| Formula | Space group | Functional | Remark | Excess enthalpy over a mechanical mixture of P63/mmc In2Te and P63/mmc Tl2Te [meV per atom] |
|---|---|---|---|---|
| TlIn7Te4 | Cm | r²SCAN | doubtful: it includes the strain energy of another functional's geometry | 3.385 |